First-principles data

CrB-type tantalum monoboride by r²SCAN → longest distance from Ta to its first shell of neighbours 2.560 Å
Zr6Ta3Ir2Rh (Cmmm), +2.25% biaxial strain in the (100) plane by GGA-PBEsol → longest distance from Ta to its first shell of neighbours 3.487 Å, strain normal to the (100) plane -2.195 %
Ni$_5$Ta (Cmmm) by r²SCAN → longest distance from Ta to its first shell of neighbours 2.560 Å
NbTaIn$_2$O$_8$ (P2), -1.5% biaxial strain parallel to (010) by r²SCAN → longest distance from Ta to its first shell of neighbours 2.128 Å, strain normal to the (010) plane 1.631 %
TaHfTiGe$_6$ (P2), pressurized to 3 GPa by r²SCAN → longest distance from Ta to its first shell of neighbours 2.870 Å, change in volume -2.053 %
NbTaAs$_4$ (Cm), under uniaxial strain of -1.5% in the [001] direction by r²SCAN → longest distance from Ta to its first shell of neighbours 3.429 Å, mean transverse strain 0.321 %
GaTaO4 (Cmmm) by r²SCAN → longest distance from Ta to its first shell of neighbours 1.994 Å
TaPd2 (Immm) by r²SCAN → longest distance from Ta to its first shell of neighbours 2.876 Å